Calculated properties

Task: estimate the r²SCANh result for BiScO3 (C2/c, monoclinic).
Answer: magnetic moment per atom 0.00 μB/atom

Q: What does r2SCAN meta-GGA give for BaAu3Si (P4/nmm, tetragonal)?
A: The magnetic moment per atom is 0.00 μB/atom.

Task: estimate the DFT (PBEsol) result for Heusler Ni2TaAl.
Answer: magnetic moment per atom 0.00 μB/atom

Q: What does r²SCAN+rVV10 give for Zr8C4N3 (C2/m, monoclinic)?
A: The magnetic moment per atom is 0.00 μB/atom.